First-principles data

formula; system; functional; remark; result
F substituting for one Ru atom in the first layer of the Ru(0001) surface; F displaced from the lattice site after relaxation; rev-vdW-DF2; -; "height of F above the clean surface's top atoms 1.39 Å; displacement of F from the lattice site 2.15 Å; distance from F to the nearest Ru 2.10 Å; Bader charge of F -0.63 e; largest displacement of a host atom 0.08 Å"
hfac* + CH₃OH* → Hhfac* + CH₃O* on Rh(111); Hhfac: hexafluoroacetylacetone (enol), hfac: hexafluoroacetylacetonate; harmonic transition-state theory on RPBE//rev-vdW-DF2; "a lower minimum lies just before the saddle; no saddle was found on the path"; "log10 of the forward rate constant in s⁻¹ (200 °C, per site at unit coverages) 8.9; log10 of the forward rate constant in s⁻¹ (300 °C, per site at unit coverages) 9.5; log10 of the forward rate constant in s⁻¹ (400 °C, per site at unit coverages) 9.9"
niccolite (nickel monoarsenide); DFT-r2SCAN optimised crystal structure; PBEsol + Boltzmann transport with a constant relaxation time; "the same calculation in r2SCAN missed its lab check on Hall coefficients for a constant mean free path; the lattice has imaginary phonons at 295 K in one or more functionals; the mean Hall coefficient's sign depends on the scattering that is assumed"; "ordinary weak-field Hall coefficient at 295 K (negative if electron-like) (field along a) 0.323 ×10⁻¹⁰ m³/C; ordinary weak-field Hall coefficient at 295 K (negative if electron-like) (field along c) -0.587 ×10⁻¹⁰ m³/C; ordinary weak-field Hall coefficient at 295 K (negative if electron-like) (averaged over directions) 0.020 ×10⁻¹⁰ m³/C"
isolated neutral Ti–Co diatomic system; lowest state found, classical two-body scattering using the repulsive portion of V(R), COM collision energy; scalar-relativistic ωB97M-V; not checked against measurements; "momentum-transfer cross section (at 100 eV) 2.86 Å²; momentum-transfer cross section (at 300 eV) 1.79 Å²; momentum-transfer cross section (at 1000 eV) 0.995 Å²; momentum-transfer cross section (at 3000 eV) 0.509 Å²"
gas-phase ion-pair formation e⁻ + ZrF(NMe2)2 → Zr(NMe2)2⁺ + F⁻ + e⁻; -; B2GP-PLYP-D3(BJ)//ωB97X-D3(BJ); not checked against measurements; thermochemical threshold energy at 0 K 8.96 eV
Sb-doped Si₃Ge (P-4m2, 6.25% of Ge sites substituted, 7.5×10²⁰ cm⁻³); chemically ordered alloy, periodic neutral impurities, r2SCAN lattice of the undoped host, spin-orbit coupling neglected; HSE06 on r2SCAN geometries; this method missed its lab check; calculated change in the band gap on doping (between the host-like band edges) -0.107 eV
the aqueous conversion of [Co(NO3)(H2O)5]⁺ (octahedral, quartet, ligand bound by 1 O) to [Co(NO3)(H2O)4]⁺ (octahedral, quartet, ligand bound by 2 O); "balanced by liquid water; ligand, in any protonation state: nitrate"; LC-ωPBE-D3(BJ)/SMD//B3LYP-D4 with no outer waters; not checked against measurements; standard Gibbs energy change at 25 °C 0.3 kJ/mol
the gas-phase dissociative electron attachment e⁻ + WCl5(SH) → WCl4(SH)⁻ + Cl; -; ωB97M-V//ωB97X-D3(BJ); "not checked against measurements; far from the other functionals"; thermochemical threshold energy at 0 K -1.82 eV